Calculated properties

Task: estimate the r2SCAN result for molybdenum substituting for nickel at the coincidence interface of NiAl(110) with body-centered cubic tantalum (110) (0.70 nm² of interface per solute atom, supercell with 2:3 surface cells, rotation angle 0°, in-plane strains in Ta of 0.1% and 0.1%) (remark: not checked against measurements; an idealized interface, with no sites tried inside the Ta; the conductor would break within itself first).
Answer: free surface segregation energy, bulk NiAl substitutional site → NiAl fracture surface (negative when surface-bound) -0.10 eV

Task: estimate the r2SCAN result for Ru substituting for Ni at the coincidence interface of NiAl(110) with Ru(0001) (one solute atom per 0.93 nm², matched at 8:15 surface cells, rotated by 30°, Ru strained by -0.2% and -2.2%) (remark: not checked against measurements; an idealized interface, with no sites tried inside the Ru; the conductor would break within itself first).
Answer: free surface segregation energy, bulk NiAl substitutional site → NiAl fracture surface (negative when surface-bound) 0.04 eV